formula, symmetry, system, functional, remark, result
OH-terminated α-cristobalite SiO₂(101) bearing 4.9 single Si–OH groups per square nanometer, -, "C atom (in C6H16NSi; bonded to 3 H and Si; one of 2 alike) of the adsorbed product of the step O-H* + SiMe3(NEt2) → O-SiMe2(NEt2)* + CH4, coverage = 0.61/nm2", r2SCAN on r2SCAN+rVV10 geometries, the product may have lower forms, "atoms-in-molecules (AIM) charge on C in the ground state -0.78 e; net Bader charge of the core-ionized carbon atom, core-hole charge included -1.43 e; adsorbate Bader electron gain in the core-hole state (overstates charge transfer) 0.08"
"HfO₂ (amorphous, 6.7 surface OH per nm²)", -, "C atom (bonded to 3 H and O; one of 4 alike) of intact adsorbed Hf(OMe)4, coverage = 0.84/nm2", r2SCAN on r2SCAN+rVV10 geometries, "one small patch, and a learned potential made the glass", "atoms-in-molecules (AIM) charge on C in the ground state 0.46 e; net Bader charge of the core-ionized carbon atom, core-hole charge included -0.59 e; adsorbate Bader electron gain in the core-hole state (overstates charge transfer) 0.17; spread of initial-state C 1s binding-energy shifts over like sites (maximum minus minimum) 0.41 eV"
bare Cu(111), -, "C atom (bonded to 3 H and C) of intact adsorbed EtSH, coverage 1.14 per nm²", r2SCAN on r2SCAN+rVV10 geometries, -, atoms-in-molecules (AIM) charge on C in the ground state -0.01 e
bare Mo(110), -, "C atom (bonded to H and 2 C, and to 2 Mo of the surface) of intact adsorbed PhSH, coverage 0.89 per nm²", r2SCAN on r2SCAN+rVV10 geometries, "at best metastable, as a reacted form is lower", "atoms-in-molecules (AIM) charge on C in the ground state -0.26 e; net Bader charge of the core-ionized carbon atom, core-hole charge included -1.22 e; adsorbate Bader electron gain in the core-hole state (overstates charge transfer) 0.84"
bare TiN(100), -, "C atom (in C3H8N; bonded to 3 H and N) of the adsorbed product of the step Hf(NEtMe)4 → Hf(NEtMe)3* + NEtMe*, coverage 0.86 per nm²", r2SCAN on r2SCAN+rVV10 geometries, the product may have lower forms, atoms-in-molecules (AIM) charge on C in the ground state 0.36 e
4H-SiC, P63mc, "F on C's site next to N on C's site, 4H polytype, charge 0, on the C site with 4 Si at 1.89 Å and the C site with 4 Si at 1.88 to 1.90 Å", DFT (r2SCAN), -, net atomic charge from Bader analysis for one C atom 3.6 Å from the center of the defect -2.67 e; net atomic charge from Bader analysis for one C atom 3.9 Å from the center of the defect -2.75 e; net atomic charge from Bader analysis for one C atom 4.4 Å from the center of the defect -2.74 e; net atomic charge from Bader analysis for one C atom 4.5 Å from the center of the defect -2.74 e; net atomic charge from Bader analysis for one C atom 4.6 Å from the center of the defect -2.66 e
clean Ir(111) surface, -, "C atom (bonded to H, 2 C and Ru, and to Ir of the surface) of intact adsorbed Ru(EtCp)2, coverage = 0.98/nm2", r2SCAN on r2SCAN+rVV10 geometries, "partly dissociated, with a bond stretched by over 18%; at best metastable, as a reacted form is lower", "atoms-in-molecules (AIM) charge on C in the ground state -0.19 e; net Bader charge of the core-ionized carbon atom, core-hole charge included -1.01 e; adsorbate Bader electron gain in the core-hole state (overstates charge transfer) 0.68"
gaseous ethylamine (EtNH2), -, "C atom (bonded to 3 H and C), free molecule", r2SCAN on r2SCAN+rVV10 geometries, -, "atoms-in-molecules (AIM) charge on C in the ground state 0.01 e; net Bader charge of the core-ionized carbon atom, core-hole charge included -1.09 e"
bare W(110), -, "C atom (bonded to O and Mo, and to 3 W of the surface; one of 3 alike) of intact adsorbed Mo(CO)6, coverage 0.88 per nm²", r2SCAN on r2SCAN+rVV10 geometries, "at best metastable, as a reacted form is lower", "atoms-in-molecules (AIM) charge on C in the ground state -0.34 e; net Bader charge of the core-ionized carbon atom, core-hole charge included -0.81 e; adsorbate Bader electron gain in the core-hole state (overstates charge transfer) 1.05; spread of initial-state C 1s binding-energy shifts over like sites (maximum minus minimum) 0.06 eV"
"Al₂O₃ (amorphous, 7.2 surface OH per nm²)", -, "C atom (bonded to 2 H, C and Ru) of intact adsorbed RuCpEt(CO)2, coverage = 0.90/nm2", r2SCAN on r2SCAN+rVV10 geometries, "one small patch, and a learned potential made the glass; the surface is metastable, as it has a lower form", "atoms-in-molecules (AIM) charge on C in the ground state -0.14 e; net Bader charge of the core-ionized carbon atom, core-hole charge included -1.09 e; adsorbate Bader electron gain in the core-hole state (overstates charge transfer) 0.07"
clean (110) surface of RuAl, -, "C atom (bonded to 3 H and Si) of intact adsorbed SiMeCl3, coverage = 1.00/nm2", r2SCAN on r2SCAN+rVV10 geometries, "at best metastable, as a reacted form is lower", "atoms-in-molecules (AIM) charge on C in the ground state -0.86 e; net Bader charge of the core-ionized carbon atom, core-hole charge included -1.47 e; adsorbate Bader electron gain in the core-hole state (overstates charge transfer) 0.43"
adsorbate-free β-Si₃N₄(0001), -, "C atom (bonded to H, 2 C and Ru; one of 8 alike) of intact adsorbed RuCp2, coverage = 0.67/nm2", r2SCAN on r2SCAN+rVV10 geometries, "the surface is metastable, as it has a lower form; partly dissociated, with a bond stretched by over 18%", "atoms-in-molecules (AIM) charge on C in the ground state -0.07 e; net Bader charge of the core-ionized carbon atom, core-hole charge included -1.22 e; adsorbate Bader electron gain in the core-hole state (overstates charge transfer) 0.29; spread of initial-state C 1s binding-energy shifts over like sites (maximum minus minimum) 0.74 eV"
Ru(0001)-(2×2) with 0.25 ML of O in hcp sites, -, "C atom (bonded to 2 H, C and Ga; one of 3 alike) of intact adsorbed GaEt3, coverage = 0.99/nm2", r2SCAN on r2SCAN+rVV10 geometries, "at best metastable, as a reacted form is lower", "atoms-in-molecules (AIM) charge on C in the ground state -0.35 e; net Bader charge of the core-ionized carbon atom, core-hole charge included -1.17 e; adsorbate Bader electron gain in the core-hole state (overstates charge transfer) 0.37"
H-covered Si(100)-p(2×1) with all dimers doubly occupied (one H per dimer Si), -, "C atom (in C12H30HfN3; bonded to 2 H, N and C; one of 6 alike) of the adsorbed product of the step Si-H* + Hf(NEt2)4 → Si-Hf(NEt2)3* + HNEt2, coverage = 0.85/nm2", r2SCAN on r2SCAN+rVV10 geometries, the product may have lower forms, "atoms-in-molecules (AIM) charge on C in the ground state 0.46 e; net Bader charge of the core-ionized carbon atom, core-hole charge included -0.72 e; adsorbate Bader electron gain in the core-hole state (overstates charge transfer) 0.17; spread of initial-state C 1s binding-energy shifts over like sites (maximum minus minimum) 0.29 eV"
clean NiSi(010) surface (indexed in Pnma with b as the shortest axis), -, "C atom (in CF; bonded to F, and to 2 Si and Ni of the surface) of reacted CF2 (split into CF (on Ni and Si) and F (on Si)), coverage = 0.89/nm2", r2SCAN on r2SCAN+rVV10 geometries, "the thin slab distorts; the surface is metastable, as it has a lower form; other products may be lower", "atoms-in-molecules (AIM) charge on C in the ground state -0.86 e; net Bader charge of the core-ionized carbon atom, core-hole charge included -1.06 e; adsorbate Bader electron gain in the core-hole state (overstates charge transfer) 0.94"
clean Al(111) surface, -, "C atom (in C8H10O2Ru; bonded to O and Ru; one of 2 alike) of the adsorbed product of the step Ru(dmbd)(CO)3 → Ru(dmbd)(CO)2* + CO* (dmbd = 2,3-dimethylbutadiene), coverage = 0.91/nm2", r2SCAN on r2SCAN+rVV10 geometries, the product may have lower forms, "atoms-in-molecules (AIM) charge on C in the ground state 0.86 e; net Bader charge of the core-ionized carbon atom, core-hole charge included 0.18 e; adsorbate Bader electron gain in the core-hole state (overstates charge transfer) 0.92"
gaseous tetrakis(diethylamido)titanium (Ti(NEt2)4), -, "C atom (bonded to 3 H and C; one of 8 alike), isolated molecule", r2SCAN on r2SCAN+rVV10 geometries, -, "atoms-in-molecules (AIM) charge on C in the ground state 0.01 e; net Bader charge of the core-ionized carbon atom, core-hole charge included -1.10 e; spread of initial-state C 1s binding-energy shifts over like sites (maximum minus minimum) 0.14 eV"
"diamond(100)-(2×1), with one H on each dimer atom", -, surface C atom (bonded to H and 3 C; level with the surface's top heavy atom; one of 16 alike), r2SCAN on r2SCAN+rVV10 geometries, -, "atoms-in-molecules (AIM) charge on C in the ground state -0.01 e; net Bader charge of the core-ionized carbon atom, core-hole charge included -0.98 e"
clean Ge(100)-p(2×2) surface with asymmetric dimers, -, "C atom (in CO; bonded to O, and to Ge of the surface) of reacted Mo(CO)6 (split into C5MoO5 (on Ge) and CO (on Ge)), coverage = 0.78/nm2", r2SCAN on r2SCAN+rVV10 geometries, "other products may be lower; less sure, as electrons probably drifted into a level that the hole pulls down", "net Bader charge of the core-ionized carbon atom, core-hole charge included 0.25 e; adsorbate Bader electron gain in the core-hole state (overstates charge transfer) 0.83"
clean Co(0001) surface, -, "C atom (in C2H5S; bonded to 3 H and C) of the adsorbed product of the step EtSH → SEt* + H* (EtSH dissociates at a bond to H), coverage = 1.19/nm2", r2SCAN on r2SCAN+rVV10 geometries, the product may have lower forms; the hole is probably overscreened in this small cell, "net Bader charge of the core-ionized carbon atom, core-hole charge included -1.11 e; adsorbate Bader electron gain in the core-hole state (overstates charge transfer) 0.49"
clean C54-TiSi₂(001), -, "C atom (bonded to 3 H and C) of intact adsorbed acetic acid, coverage = 0.64/nm2", r2SCAN on r2SCAN+rVV10 geometries, "the thin slab distorts; the surface is metastable, as it has a lower form", "atoms-in-molecules (AIM) charge on C in the ground state 0.00 e; net Bader charge of the core-ionized carbon atom, core-hole charge included -1.13 e; adsorbate Bader electron gain in the core-hole state (overstates charge transfer) 0.38"
clean amorphous InGaZnO₄ surface, -, "C atom (in CH3; bonded to 3 H, and to Ga of the surface) of the adsorbed product of the step AlMe2* → AlMe* + Me* (earlier: AlMe3 monomer dissociates at its bond to Me), coverage = 0.86/nm2", r2SCAN on r2SCAN+rVV10 geometries, "one small patch, and a learned potential made the glass; the product may have lower forms", "atoms-in-molecules (AIM) charge on C in the ground state -0.44 e; net Bader charge of the core-ionized carbon atom, core-hole charge included -1.21 e; adsorbate Bader electron gain in the core-hole state (overstates charge transfer) 0.39"